Experimentally, FePt (P4/mmm) has a band gap of 0 eV (metallic, no gap). GGA-PBEsol gives FePt [P4/nmm] a calculated band gap E<sub>g</sub> of 0.00 eV. HISS predicts that rhombohedral Ca<sub>2</sub>Co<sub>3</sub>Au [No. 166] ((10-10) plane strained biaxially by -2%) (remark: doubtful: this method may have relaxed the cell to another structure than the given one) has an average DOS within approximately ±0.2 eV of the Fermi level of 0.251 states/eV per atom, a spin polarization near E<sub>F</sub> of 27.68 %, a maximum local spin moment of 2.004 Bohr magnetons, a total energy per atom referenced to zero strain of -0.906 meV atom⁻¹ and a ⟨σ<sub>∥</sub>⟩ (tension positive) of -1.583 GPa. HSE gives rhombohedral PbSnSSe [No. 160] ([1-100] axis strained by +1.6%, remaining dimensions unchanged) a calculated direct band gap of 0.418 eV. GGA-PBEsol predicts that tetragonal BaIr<sub>2</sub>As<sub>2</sub> [No. 139] has an E<sub>form</sub> of -0.65 eV per atom. PET-MAD-S 1.6 (machine-learned potential) predicts that tetragonal Ti<sub>2</sub>Si<sub>2</sub>TeSe [No. 99] (remark: doubtful: it relaxed to a cell whose proportions differ from the given one's by over 8%) has a wavenumber of the lowest-lying optical phonon at the Brillouin zone centre (negative if imaginary) of 86.75 cm-1. GGA-PBEsol predicts that TeSe3O12 [P2] (+3% shear strain between [001] and [010]) has a wavenumber of the lowest-lying optical phonon at the Brillouin zone centre (negative if imaginary) of 63.68 cm-1. r2SCANh gives monoclinic Al<sub>4</sub>NP<sub>2</sub>As [No. 6] a calculated direct band gap of 0.700 eV. r²SCAN gives CaLa2SnO6 [R3] a volume per atom of 14.5 Å^3/atom. B3LYP predicts that CsCdCl2Br [P4/mmm] has a calculated band gap E<sub>g</sub> of 2.68 eV. r²SCAN predicts that LaY2Cu [P4mm] (remark: without LO-TO splitting) has a maximum zone-center phonon frequency (no LO-TO splitting) of 132 cm-1. GGA-PBEsol predicts that hexagonal La<sub>2</sub>PdCuGe<sub>2</sub> [No. 187] (in the unit cell of La<sub>2</sub>NiCuGe<sub>2</sub>) has a ρ × λ parallel to the c axis of 287.7 10⁻¹⁶ Ω m². LDA+U gives trigonal ScGaCu<sub>2</sub>O<sub>4</sub> [No. 164] (1/1 SL) an effective mass of electrons of 0.44 m0.